Simulation summary

According to PBEsol on HSE06 geometries, a vacancy of O in Si2N2O (Cmc21) (charge +1, spin 1/2, about Cs symmetry, nucleus: O with 2 Si at 1.62 to 1.63 Å, 4.13 Å from the atom with the most spin, mean of 2 alike) (remark: this charge is never the stable one) has an isotropic ¹⁷O hyperfine coupling a of -1.37 MHz, an axial ¹⁷O hyperfine coupling b (A∥ = a + 2b) of -0.71 MHz, a quadrupole coupling eQVzz/h of ¹⁷O of -5.15 MHz and a net spin on the atom (in its Voronoi cell) of 0.004 electrons.

According to DFT-HSE06, a missing silicon atom next to fluorine at the oxygen position in alpha-quartz SiO₂ (P3₂21) (charge 0, spin 1/2, about C1 symmetry, nucleus: O with 2 Si at 1.61 to 1.62 Å, 2.52 Å from the atom with the most spin) has an isotropic ¹⁷O hyperfine coupling a of -2.97 MHz, an axial ¹⁷O hyperfine coupling b (A∥ = a + 2b) of -10.3 MHz, a quadrupole coupling eQVzz/h of ¹⁷O of -5.08 MHz, a field-gradient asymmetry η of 0.46, a net spin on the atom (in its Voronoi cell) of 0.053 electrons and a net s spin on the atom (in its PAW sphere) of 0.001 electrons.

According to PBEsol on HSE06 geometries, nitrogen at the oxygen position in bixbyite In₂O₃ (charge 0, spin 1/2, about C1 symmetry, nucleus: O with 4 In at 2.17 to 2.21 Å, 2.84 Å from the atom with the most spin) has an isotropic ¹⁷O hyperfine coupling a of -6.94 MHz, an axial ¹⁷O hyperfine coupling b (A∥ = a + 2b) of -9.45 MHz, a quadrupole coupling eQVzz/h of ¹⁷O of 0.58 MHz and a net spin on the atom (in its Voronoi cell) of 0.057 electrons.

At the DD-PBE0 on HSE06 geometries level, arsenic at the oxygen position in B4 ZnO (charge 0, spin 1/2, about Cs symmetry, nucleus: O with 4 Zn at 1.97 to 1.99 Å, 3.33 Å from the atom with the most spin, mean of 2 alike) shows an isotropic ¹⁷O hyperfine coupling a of -14.1 MHz, an axial ¹⁷O hyperfine coupling b (A∥ = a + 2b) of -5.42 MHz, a quadrupole coupling eQVzz/h of ¹⁷O of -0.75 MHz and a net spin on the atom (in its Voronoi cell) of 0.032 electrons.

According to PBEsol on HSE06 geometries, copper at the hafnium position in monoclinic HfO₂ (charge -1, spin 1, about C1 symmetry, nucleus: O with 3 Hf at 2.13 to 2.22 Å and 1 Cu at 2.15 Å, 2.15 Å from the atom with the most spin) (remark: the ground state is unsure) has an isotropic ¹⁷O hyperfine coupling a of -15.5 MHz, an axial ¹⁷O hyperfine coupling b (A∥ = a + 2b) of -9.39 MHz, a quadrupole coupling eQVzz/h of ¹⁷O of -2.21 MHz and a net spin on the atom (in its Voronoi cell) of 0.123 electrons.

According to DFT-HSE06, an oxygen divacancy in HfSiO₄ (I4₁/amd) (charge -3, spin 1/2, about C1 symmetry, nucleus: O with 1 Si at 1.63 Å and 2 Hf at 2.11 to 2.19 Å, 2.19 Å from the atom with the most spin) has an isotropic ¹⁷O hyperfine coupling a of -4.67 MHz, an axial ¹⁷O hyperfine coupling b (A∥ = a + 2b) of -1.96 MHz, a quadrupole coupling eQVzz/h of ¹⁷O of -3.81 MHz, a field-gradient asymmetry η of 0.34 and a net spin on the atom (in its Voronoi cell) of 0.050 electrons.

According to DD-PBE0 on HSE06 geometries, La on Zr's site in HfZrO4 (Pc) (polar orthorhombic phase, Hf and Zr in alternate (001) planes, charge +2, spin 3/2, about C1 symmetry, nucleus: O with 2 Zr at 2.16 to 2.20 Å, 1 Hf at 2.25 Å and 1 O at 2.30 Å, with the most spin) (remark: a lower, rearranged state exists; the ground state is unsure; the defect's images may have set the spin's place) has an isotropic ¹⁷O hyperfine coupling a of -17.3 MHz, an axial ¹⁷O hyperfine coupling b (A∥ = a + 2b) of -30.9 MHz, a quadrupole coupling eQVzz/h of ¹⁷O of -9.07 MHz and a net spin on the atom (in its Voronoi cell) of 0.601 electrons.

At the PBEsol on HSE06 geometries level, iron at the zirconium position in monoclinic ZrO₂ (charge 0, spin 2, about C1 symmetry, nucleus: O with 1 Fe at 2.02 Å and 3 Zr at 2.19 to 2.54 Å, 2.02 Å from the atom with the most spin) (remark: the ground state is unsure) shows an isotropic ¹⁷O hyperfine coupling a of -4.10 MHz, an axial ¹⁷O hyperfine coupling b (A∥ = a + 2b) of 1.56 MHz, a quadrupole coupling eQVzz/h of ¹⁷O of -3.56 MHz and a net spin on the atom (in its Voronoi cell) of 0.062 electrons.